Simulation summary

When the F–F complex (F(O)–F(O)) in rutile (TiO2) (charge +1, spin 1/2, about C1 symmetry, nucleus: Ti with 6 O at 2.01 to 2.04 Å, with the most spin) is calculated with r2SCAN on HSE06 geometries (remark: hardly checked against measurements for such a metal; this charge is never the stable one; the orbital term is left out, and may be large; in a test radical the isotropic part was over 25% off the all-electron value), the axial component of the ⁴⁷Ti hyperfine tensor, (A∥ − a_iso)/2 is 8.09 MHz.
When the C–Ti complex (C(O)–Ti(Hf)) in monoclinic HfO2 (space group No. 14) (charge -1, spin 1/2, on the O site with 4 Hf at a mean 2.20 Å, about C1 symmetry, nucleus: Ti with 6 O at 1.93 to 2.36 Å and 1 C at 1.98 Å, part of the defect, 1.98 Å from the atom with the most spin) is calculated with r2SCAN on HSE06 geometries (remark: transition-metal guests' couplings missed their lab check; this charge is never the stable one; the orbital term is left out, and may be large; in a test radical the isotropic part was over 25% off the all-electron value), the axial component of the ⁴⁷Ti hyperfine tensor, (A∥ − a_iso)/2 is -0.68 MHz.
We ran r2SCAN on HSE06 geometries on Na on Mg's site next to Ti on Mg's site in MgO (space group Fm-3m) (charge -1, spin 1, about C2v symmetry, nucleus: Ti with 6 O at 2.13 to 2.20 Å, part of the defect and with the most spin) (remark: transition-metal guests' couplings missed their lab check; the orbital term is left out, and may be large; in a test radical the isotropic part was over 25% off the all-electron value) and found that its axial component of the ⁴⁷Ti hyperfine tensor, (A∥ − a_iso)/2 is -7.24 MHz.
When the F–Ti complex (F(O)–Ti(Hf)) in ordered Hf0.5Zr0.5O2 (space group No. 7) (polar orthorhombic phase, Hf and Zr in alternate (001) planes, charge 0, spin 1/2, on the O site with 2 Hf and 1 Zr at a mean 2.11 Å, about C1 symmetry, nucleus: Ti with 6 O at 2.02 to 2.43 Å and 1 F at 2.15 Å, part of the defect and with the most spin) is calculated with r2SCAN on HSE06 geometries (remark: transition-metal guests' couplings missed their lab check; the orbital term is left out, and may be large; in a test radical the isotropic part was over 25% off the all-electron value), the axial component of the ⁴⁷Ti hyperfine tensor, (A∥ − a_iso)/2 is 16.4 MHz.
When the C–Ti complex (C(Si)–Ti(Si)) in 4H-SiC (space group No. 186) (4H polytype, charge -1, spin 1/2, on the quasi-cubic site of Si and the quasi-cubic site of Si, about C1 symmetry, nucleus: Ti with 4 C at 2.05 to 2.10 Å, part of the defect and with the most spin) is calculated with PBEsol on HSE06 geometries (remark: transition-metal guests' couplings missed their lab check; the orbital term is left out, and may be large), the axial component of the ⁴⁷Ti hyperfine tensor, (A∥ − a_iso)/2 is -7.33 MHz.